Crystal; Space group; Theory; Remark; Result
Cu2Nb4O11 (copper niobium oxide); P21; r²SCAN+U; -; "modulus of rigidity 55.3 GPa; Young modulus 148 GPa"
intermetallic Li2ZnGa; F-43m; r2SCAN; -; "mass per unit volume 4.35 g/cc; formation energy ΔEcp relative to the most competing phases -7 meV/atom; cohesive energy Ec 2.20 eV atom⁻¹; DOS at EF 0.22 per eV per atom"
AgCuSb2S4; P21/m; r²SCAN with the gap of HSE06, with independent particles; -; max. principal RI (λ = 1550 nm) 3.28
NaGa3N3H; P3m1; r²SCAN, harmonic; -; "lowest zone-centre optical mode frequency calculated with r2SCAN (negative if imaginary) 29 cm⁻¹; frequency of the top phonon branch at Γ at the r2SCAN level, ignoring LO-TO splitting 1721 cm⁻¹; lowest phonon frequency at cell-doubling wave vectors from r2SCAN (negative values denote imaginary modes) 16 cm⁻¹; frequency of the most unstable phonon mode from r2SCAN (negative, or 0 if all modes are stable) 0 cm⁻¹; maximum phonon wavenumber at the r2SCAN level 1721 cm⁻¹; average phonon frequency ⟨ω⟩ calculated with r2SCAN 457 cm⁻¹"
LuSc3Mo4C8 (lutetium scandium molybdenum carbide); P-3m1; anisotropic Eliashberg theory in PBEsol; -; critical temperature within the anisotropic Migdal–Eliashberg formalism 32.3 K
TiNbVO6 (titanium niobium vanadium oxide); Pc; HSE06, on the structure from r²SCAN, of the electrons alone, at long wavelengths; -; "refraction index 2.383; birefringence δ 0.172"
intermetallic ZrNb2; Fd-3m; r²SCAN+D4; the magnetic order is undecided; "maximum local moment m_max 0.14 μ_B; spontaneous magnetization 0.08 T; absolute DOS spin polarization at EF 15 %; energy advantage of parallel spin alignment over the best alternative arrangement 2 meV per magnetic atom"
SrCaTa2Nb2O12; P-3; G0W0 from r²SCAN; -; calculated minimum direct gap minus fundamental gap from G0W0, excluding exciton binding 0.00 eV